With HSE06+D3, we obtain for Cu4 Pd4 Pt1 Zn1 (R3m) a volume of 12.8 Å³ per atom.
With r²SCAN, we obtain for C2 Pb3 Zr4 (P3m1) a volume of 20.0 Å³ per atom.
With r2SCANh, we obtain for Ca23 Hf1 O32 Sn4 (Amm2) a volume of 14.3 Å³ per atom.
Calculations on CsInB2N2 (C2) with r2SCAN+rVV10 yield a volume of 22.6 Å³ per atom.
Calculations on S1 Se7 Zn8 (F-43m) with r²SCAN yield a volume of 22.3 Å³ per atom.
With r²SCAN, we obtain for LaPaO4 (Fd-3m) a volume of 14.1 Å³ per atom.
With r²SCAN, we obtain for C6 Hf5 Nb1 (P-3m1) a volume of 12.3 Å³ per atom.
With r2SCAN+rVV10, we obtain for BaAg2SiSeS3 (Cm) a volume of 23.4 Å³ per atom.
Calculations on Ru8 Sn5 Ta3 (Cmmm) with r²SCAN yield a volume of 16.1 Å³ per atom.
With r2SCAN+rVV10, we obtain for Al1 I32 K24 Mg3 (R3m) a volume of 44.3 Å³ per atom.
With r²SCAN, we obtain for Y2WC2Se2 (I4/mmm) a volume of 18.1 Å³ per atom.
With HSE, we obtain for Na23AuSi12O36 (P1) a volume of 13.0 Å³ per atom.